Simulation summary

* ZnO [P63mc], Sc on Zn's site at the prismatic stacking fault on (11-20), with a shift of 1/2[1-101], charge +1: HSE06 on r²SCAN geometries (remark: not checked against measurements) segregation energy (on the site nearest the fault plane, negative if bound) 0.011 eV, segregation energy (on the lowest site near the fault, negative if bound) -0.049 eV